First-principles data

Y2ZrN3 (P-3m1) (at 4 GPa) was studied in MS-B86bl, where its density of states within about 0.2 eV of the Fermi energy equals 0.181 states/eV per atom.
Experiment gives unstrained MgSe (phase not stated) a refractive index of 2.44 (at 589 nm). Within G0W0+BSE, wurtzite MgSe (P63mc) ((0001) in-plane biaxial strain of +1%) is found to have a n(589 nm) with excitonic effects of 2.216.
Cd2BeO3 (Imm2) was studied in DFT (r2SCAN) (remark: doubtful), where its static relative permittivity equals 15.0.
ordered AgBr0.2I0.8 (I4/mmm) (lattice fixed to that of Na5BrI4) was studied in DFT (r2SCAN), where its ⟨dNN⟩ equals 2.936 Å and its average Ag-site bond length (6 nearest neighbors) equals 3.190 Å.
Within DFT (PBEsol), Sn4Ga2Pd2SrBa (Amm2) is found to have a mean atomic volume of 24.1 Å³ per atom.
HfZrN2O (I4mm) was studied in DFT (PBEsol) (remark: without LO-TO splitting), where its highest phonon wavenumber at q = 0 (without LO–TO splitting) equals 775 cm^-1.
Within PET-OMAD-S (machine-learned potential), Zn2Mg2STe2Se (Pm) is found to have a mean atomic volume of 26.4 Å³ per atom.
Within DFT (LDA), Zn2Cu2MgSr (P-3m1) is found to have a density of states within about 0.2 eV of the Fermi energy of 0.457 states/eV per atom.
Within PET-MAD-S 1.6 (machine-learned potential), Nb2TiSi6 (C222) is found to have a G_VRH of 136.9 GPa, a Young's modulus E in the Hill approximation of 317.0 GPa, a VRH Poisson's ratio of 0.158, a polycrystalline longitudinal sound velocity of 8.052 km/s, a polycrystalline shear wave velocity of 5.134 km/s and a θD^el of 692.4 K.
Within DFT (r2SCAN), Ga2ZnSeSTe2 (P1) ((100) in-plane biaxial strain of -3%) is found to have a static relative permittivity of 10.7.
As measured, CaSe (NaCl structure, Fm-3m) has a band gap of 3.85 eV (2 K, indirect, X-Gamma). CaSe (P63/mmc) was studied in hybrid DFT (HSE06), where its calculated band-gap energy equals 3.24 eV.
Within DFT (r2SCAN), Al3Ni5 (Cmmm) is found to have a bulk resistivity at room temperature of 10.4 μΩ-cm.
Mg3YZn4 (P4/mmm) was studied in OFR2, where its mean atomic volume equals 18.2 Å³ per atom.
Zn4HgSe3Te2 (Imm2) was studied in Stillinger-Weber (force field), where its minimum optical phonon frequency ω_min at the Γ point (imaginary modes negative) equals 43.41 cm^-1.
Sn3TiTe4S4 (P2/m) was studied in rVV10, where its density of states within about 0.4 eV of the Fermi energy equals 0.436 states/eV per atom and its highest Γ-point phonon frequency of the simulation cell equals 275.6 cm^-1.
Ti4Co2Al5Ga (I4/mmm) was studied in DFT (PBEsol), where its density of states within about 0.4 eV of the Fermi energy equals 0.743 states/eV per atom, its DOS spin polarization near EF equals -0.79 %, its G_VRH equals 85.56 GPa, its Young's modulus E in the Hill approximation equals 212.6 GPa, its highest Γ-point phonon frequency of the simulation cell equals 368.9 cm^-1 and its max. atomic spin moment ms equals 0.130 μ_B.